Within r2SCAN on HSE06 geometries, Ga on the Si site next to C on the O site in alpha-quartz SiO$_{2}$ (charge 0, spin 1/2, about C1 symmetry, nucleus: O with 1 C at 1.38 Å and 1 Si at 1.64 Å, 1.38 Å from the atom with the most spin) (remark: in a test radical the isotropic part was over 25% off the all-electron value) is found to have an isotropic hyperfine parameter a for ¹⁷O of -30.5 MHz and an A$_{dip}$(¹⁷O) (A∥ = A$_{iso}$ + 2A_dip) of -21.5 MHz.

Within transition-state theory on r2SCAN+rVV10, the reaction N-H* + MoO2Cl2 → N-MoO2Cl* + HCl at a full inhibitor layer of pinacolborane (bound by HBpin + H* → BC6H12O2* + H2; 1.7 per nm²), less one molecule per cell, on amorphous Si$_{3}$N$_{4}$ with surface densities of 4.3 NH$_{2}$ and 4.3 NH per nm² (in-plane cell area 1.16 nm², pressure of the gas 10 Pa) (remark: not checked against measurements; its edge-sharing tetrahedra may be unusually reactive; one patch of a glass that a learned potential made; the slab has a lower form; with estimated vibrations) is found to have a log₁₀ of the net reaction rate per surface site (s⁻¹) at 250 °C, side reactions ignored of 0.5, a log₁₀ of the net reaction rate per surface site (s⁻¹) at 400 °C, side reactions ignored of 1.2 and a log₁₀ of the net reaction rate per surface site (s⁻¹) at 550 °C, side reactions ignored of 1.0.

Within r2SCAN meta-GGA, nitrogen substituting for oxygen in amorphous indium gallium zinc oxide (In:Ga:Zn = 4:2:3) (O site, original bond lengths Ga–O 1.82 Å, Zn–O 1.97 and 2.02 Å, In–O 2.26 Å) (remark: a learned potential made the glass; not checked against measurements, and a related check on crystals missed; one site in one model) is found to have an ε(-1/+1) − E$_{v}$ of 0.31 eV.

Within harmonic transition-state theory on rev-vdW-DF2, the loss of one H atom from adsorbed CH$_{2}$CHCH$_{2}$ to the Rh(111) surface, leaving CH$_{2}$CHCH* and H* (remark: this method missed its lab check on barriers) is found to have a log₁₀ of the forward rate constant k$_{f}$ (s⁻¹) at 200 °C of 8.2, a log₁₀ of the forward rate constant k$_{f}$ (s⁻¹) at 300 °C of 9.0, a log₁₀ of the forward rate constant k$_{f}$ (s⁻¹) at 400 °C of 9.5 and a log₁₀(k_−1/s⁻¹), reverse step, per site with θ = 1 for each reacting adsorbate, T = 300 °C of 8.8.

Within r2SCAN-D4/SMD//B3LYP-D4 with 12 explicit outer waters, [InF$_{4}$(H$_{2}$O)$_{2}$]⁻ + F⁻ = [InF$_{5}$(H$_{2}$O)]²⁻ + H$_{2}$O (aqueous) (remark: the same calculation in ωB97M-V/SMD missed its lab check; the method's mean absolute error on like measurements is 1.9 log units) is found to have a log K for binding at 25 °C of -1.4.

Within rev-vdW-DF2, SiH$_{3}$Cl* → SiH$_{3}$* + Cl* on the Si-terminated NbSi$_{2}$(10$\bar{1}$2) surface (remark: this method missed its lab check) is found to have an E$_{a}$ from the adsorbed reactant of 0.22 eV and an apparent activation energy relative to the gas-phase reactant of -0.78 eV.

Within r2SCAN+rVV10, the reaction P(SiH3)3(g) → P(SiH3)2* + SiH3* (dissociative adsorption) at two bonded surface atoms (bare Ge and bare Ge) on H/Ge(110) surface, H-covered everywhere but the reaction site (A = 1.36 nm² per surface cell) is found to have a P-Ge internuclear distance across the new bond in the optimized product structure of 2.38 Å and a Si-Ge internuclear distance across the new bond in the optimized product structure of 2.40 Å.

Within r2SCAN meta-GGA, the V_Ta–O complex in TaN (space group P$\bar{6}$2m) (most stable of the nonequivalent Ta vacancy sites, O with 3 Ta and 6 N neighbors) is found to have an O LVM energy (lowest of 3 modes, fixed host) of 60 meV, a second-lowest of the three local vibrational mode energies of O (host atoms fixed) of 83 meV and a highest vibrational mode energy ħω of O (host atoms fixed) of 87 meV.

AlCl₃ on unpassivated TiN(100) (intact molecule, surface coverage 0.86 nm^-2) was studied in r2SCAN+rVV10 (remark: this method missed its lab check; counts from the monomer, though the vapour can be largely dimers), where its adsorption energy (negative if bound) equals -3.01 eV.

Within LC-ωPBE-D3(BJ)/SMD//B3LYP-D4, the aqueous oxidation of the Ge-Ge bond of GeH(OH)2-GeH3 (a cluster model of germanium) by HO2⁻ (3 further explicit waters, etchant at 1 mol/L, multistep oxidation) (remark: this method missed its lab check; ωB97M-V's barriers for Ge and SiGe are far above those from measured etch rates) is found to have a Gibbs free energy barrier at 25 °C (largest rise from the reactants or any preceding minimum) of 112.2 kJ mol⁻¹ and a common logarithm of the transition-state theory (TST) rate per bond per second in 1 molar etchant at 25 °C of -6.9.

Within RPBE//rev-vdW-DF2, the reaction Mo(CH2CCH2)* → Mo* + CH2CCH2* on Mo(111) (remark: this method puts whole depositions too far uphill) is found to have an energy of reaction with all species adsorbed separately of 0.24 eV.

the reaction CH4* → CH3* + H* on Si-terminated ZrSi2(021) (axes c < a < b) was studied in harmonic transition-state theory on optB88-vdW//rev-vdW-DF2 (remark: the same calculation in rev-vdW-DF2 missed its lab check on barriers), where its log₁₀ of the forward rate constant k$_{f}$ (s⁻¹) at 200 °C equals -2.3, its log₁₀ of the forward rate constant k$_{f}$ (s⁻¹) at 300 °C equals -0.3, its log₁₀ of the forward rate constant k$_{f}$ (s⁻¹) at 400 °C equals 1.2, its log₁₀(k_−1/s⁻¹), reverse step, per site with θ = 1 for each reacting adsorbate, T = 300 °C equals -4.1 and its log10 γ at 300 °C, γ = reaction probability per gas-surface collision equals -11.3.

An In atom (bonded to 5 O; 3.91 Å from the defect) at interstitial H (charge -1; as H on metal; nearest metals Zn at 1.7 Å, Zn at 1.7 Å, In at 2.7 Å, In at 3.0 Å and Zn at 3.0 Å) in amorphous In-Zn oxide (In:Zn = 1:5) was studied in r2SCAN meta-GGA (remark: not checked against measurements; a learned potential made the glass; usually not the lowest form at this charge; without the cell's charged background, about 0.2 eV higher per unit of positive charge; with the core hole its sign may differ), where its In 1s binding energy shift in the initial-state approximation, relative to the In mean in the pristine film equals -0.08 eV and its initial-state chemical shift of the In 1s XPS binding energy from the same atom's defect-free value equals 0.08 eV.

Within RPBE, As substituting for Si at the coincidence interface of tetragonal MoSi2(110) with Si-terminated 3C-SiC(111) (one solute per 0.71 nm² of interface, lattice-matched at 4:9 surface cells with a 0.1° twist, mismatch strain of -2% and -2.3% taken up by SiC) (remark: the same calculation in r2SCAN missed its lab check; an idealized interface, with no sites tried inside the SiC) is found to have a Rice-Wang embrittlement energy per solute atom, signed negative for embrittlers and positive for cohesion enhancers, solute ending up on the MoSi$_{2}$ fracture surface of -0.20 eV.

the gas-phase dissociative ionization e⁻ + GaCl(NMe2)2 → GaCl(NMe2) + NMe2⁺ + 2 e⁻ was studied in PBE0-D3(BJ)//ωB97X-D3(BJ) (remark: not checked against measurements; a ground state's spin is unsure; the ion is taken intact, though it has a lower isomer), where its thermodynamic threshold energy at 0 K equals 11.64 eV.

Within scalar-relativistic MP2, the isolated neutral Rb–W diatomic system (lowest state found, referenced to the free atoms) (remark: not checked against measurements; lacks spin-orbit coupling, which matters here) is found to have an interaction energy ΔE$_{int}$ at 1.1 Å of 144.7 eV, an interaction energy ΔE$_{int}$ at 1.2 Å of 94.52 eV, an interaction energy ΔE$_{int}$ at 1.3 Å of 62.64 eV, an interaction energy ΔE$_{int}$ at 1.4 Å of 41.63 eV, an interaction energy ΔE$_{int}$ at 1.5 Å of 27.85 eV and an interaction energy ΔE$_{int}$ at 1.6 Å of 18.56 eV.